DFT results

| compound | symmetry | system | theory | remark | result |
|---|---|---|---|---|---|
| rutile titanium(IV) oxide | - | molybdenum incorporated on the titanium sublattice (MoTi), charge +1, spin 1/2, about Cs symmetry, nucleus: Ti with 6 O at 1.91 to 2.02 Å, 2.99 Å from the atom with the most spin, mean of 2 alike | HSE06 | not checked against measurements; its structure isn't quite that of the measured centre | quadrupole coupling eQVzz/h of ⁴⁷Ti -18.9 MHz; field-gradient asymmetry η 0.62 |
| baddeleyite-type hafnium(IV) oxide | - | scandium incorporated on the hafnium sublattice neighboring titanium incorporated on the hafnium sublattice (ScHf–TiHf), charge 0, spin 1/2, about C1 symmetry, nucleus: Ti with 7 O at 1.82 to 2.36 Å, part of the defect, 4.23 Å from the atom with the most spin | HSE06 | not checked against measurements; a lower, rearranged state exists | quadrupole coupling eQVzz/h of ⁴⁷Ti 18.2 MHz; field-gradient asymmetry η 0.64 |
| antiferrodistortive strontium titanium trioxide | - | palladium incorporated on the titanium sublattice (PdTi), charge -2, spin 1, about Ci symmetry, nucleus: Ti with 6 O at 1.80 to 2.02 Å, 3.89 Å from the atom with the most spin, mean of 2 alike | DD-PBE0 on HSE06 geometries | not checked against measurements; some of the distortion may be the host's own | quadrupole coupling eQVzz/h of ⁴⁷Ti -27.8 MHz |
| wurtzite aluminium nitride | #186 | titanium incorporated on the aluminum sublattice neighboring zirconium incorporated on the aluminum sublattice (TiAl–ZrAl), charge 0, spin 1, about Cs symmetry, nucleus: Ti with 4 N at 1.99 to 2.10 Å, part of the defect and with the most spin | HSE06 | not checked against measurements; the ground state is unsure | quadrupole coupling eQVzz/h of ⁴⁷Ti 20.7 MHz; field-gradient asymmetry η 0.54 |
| 4H-carborundum | - | chlorine incorporated on the carbon sublattice neighboring titanium incorporated on the silicon sublattice (ClC–TiSi), 4H polytype, charge -1, spin 1, on the quasi-cubic site of C and the quasi-cubic site of Si, about Cs symmetry, nucleus: Ti with 4 C at 2.05 to 2.47 Å and 1 Cl at 2.37 Å, part of the defect and with the most spin | HSE06 | not checked against measurements | quadrupole coupling eQVzz/h of ⁴⁷Ti 34.1 MHz; field-gradient asymmetry η 0.13 |